Calculated properties

- MnFe6InH2 (Fm-3m): r2SCAN meta-GGA ρ 7.84 g/cm3, cohesive energy per atom 3.71 eV/atom, N(E_F) 0.548 per eV per atom